Computed values

non-crystalline Hf0.85La0.15O1.925 by DFT-r2SCAN (remark: a learned potential made the glass) -> total dielectric constant (electronic + ionic) 18.8
non-crystalline HfO2-Nb2O5-La2O3-SiO2 (19 mol% Nb2O5, 11.8 mol% La2O3 and 10.5 mol% SiO2, balance HfO2) by DFT-r2SCAN (remark: a learned potential made the glass) -> total dielectric constant (electronic + ionic) 18.6
non-crystalline In2O3-SiO2-Ga2O3 (30.5 mol% SiO2 and 7.6 mol% Ga2O3, balance In2O3) by DFT-r2SCAN (remark: a learned potential made the glass) -> total dielectric constant (electronic + ionic) 14.1
non-crystalline Al0.44Si0.34La0.15Hf0.07OxNy (N/(N+O) = 0.46) by DFT-r2SCAN (remark: a learned potential made the glass) -> total dielectric constant (electronic + ionic) 12.5
non-crystalline HfO2-SrO (33 mol% SrO, balance HfO2) by DFT-r2SCAN (remark: a learned potential made the glass) -> total dielectric constant (electronic + ionic) 16.0
non-crystalline HfO2-ZrO2-La2O3-Nb2O5 (36.2 mol% ZrO2, 13.1 mol% La2O3 and 11.9 mol% Nb2O5, balance HfO2) by DFT-r2SCAN (remark: a learned potential made the glass) -> total dielectric constant (electronic + ionic) 21.7
non-crystalline Al2O3-ZrO2 (36.1 mol% Al2O3, balance ZrO2) by DFT-r2SCAN (remark: a learned potential made the glass) -> total dielectric constant (electronic + ionic) 17.2
non-crystalline HfO2-La2O3-ZrO2 (22.7 mol% La2O3 and 7.4 mol% ZrO2, balance HfO2) by DFT-r2SCAN (remark: a learned potential made the glass) -> total dielectric constant (electronic + ionic) 22.7
non-crystalline Al0.41Si0.24La0.23Ca0.12OxNy (N/(N+O) = 0.17) by DFT-r2SCAN (remark: a learned potential made the glass) -> total dielectric constant (electronic + ionic) 12.3
non-crystalline ZnO-SiO2-WO3-SnO2 (17 mol% SiO2, 11 mol% WO3 and 6 mol% SnO2, balance ZnO) by DFT-r2SCAN (remark: a learned potential made the glass) -> total dielectric constant (electronic + ionic) 11.9
non-crystalline B0.49Mg0.27Si0.24OxNy (N/(N+O) = 0.2) by DFT-r2SCAN (remark: a learned potential made the glass) -> total dielectric constant (electronic + ionic) 5.81
non-crystalline In0.78Hf0.22O1.61 by DFT-r2SCAN (remark: a learned potential made the glass) -> total dielectric constant (electronic + ionic) 16.7